Calculated properties

V6MnGa (space group Pm-3), (100) surface
functional: the study of adsorption in BEEF-vdW (on RPBE's structures)
BEEF-vdW uncertainty in the adsorption energy of CO: 0.29 eV

Ti5Ni2Zn4 (space group I4/mmm), (001) surface, slab: large
functional: the study of adsorption in BEEF-vdW (on RPBE's structures)
BEEF-vdW uncertainty in the adsorption energy of CO: 0.11 eV

Hf3CoGe3 (20-1) (space group C2/m)
functional: the study of adsorption in BEEF-vdW (on RPBE's structures)
BEEF-vdW uncertainty in the adsorption energy of CO: 0.23 eV

Hf3NiSi3 (001) (space group C2/m)
functional: the study of adsorption in BEEF-vdW (on RPBE's structures)
BEEF-vdW uncertainty in the adsorption energy of CO: 0.18 eV

hexagonal Laves phase TaV2 (10-10), slab: large
functional: the study of adsorption in BEEF-vdW (on RPBE's structures)
BEEF-vdW uncertainty in the adsorption energy of CO: 0.19 eV

V4SiC2 (130) (space group Cmcm)
functional: the study of adsorption in BEEF-vdW (on RPBE's structures)
BEEF-vdW uncertainty in the adsorption energy of CO: 0.17 eV

Zr3B4 (001) (space group Immm)
functional: the study of adsorption in BEEF-vdW (on RPBE's structures)
BEEF-vdW uncertainty in the adsorption energy of CO: 0.29 eV

PtGe2 (platinum digermanide) (space group Pnnm), (101) slab
functional: the study of adsorption in BEEF-vdW (on RPBE's structures)
BEEF-vdW uncertainty in the adsorption energy of CO: 0.12 eV

MoB (molybdenum monoboride) (space group I41/amd), (112) slab
functional: the study of adsorption in BEEF-vdW (on RPBE's structures)
BEEF-vdW uncertainty in the adsorption energy of CO: 0.14 eV

Pt5Ge2 (100) (space group C2/c)
functional: the study of adsorption in BEEF-vdW (on RPBE's structures)
BEEF-vdW uncertainty in the adsorption energy of CO: 0.15 eV

Ta7Ru6B8 (12-31) (space group P6/m)
functional: the study of adsorption in BEEF-vdW (on RPBE's structures)
BEEF-vdW uncertainty in the adsorption energy of CO: 0.13 eV

Nb4O5 (201) (space group P42/nmc)
functional: the study of adsorption in BEEF-vdW (on RPBE's structures)
BEEF-vdW uncertainty in the adsorption energy of CO: 0.20 eV